Simulation summary

1. orthorhombic CsNa2Au3S3 (space group Pmma, No. 51): LAK calculated band gap in LAK 2.47 eV
2. cubic Os2ZrSn (space group Fm-3m, No. 225): LAK calculated band gap in LAK 0.83 eV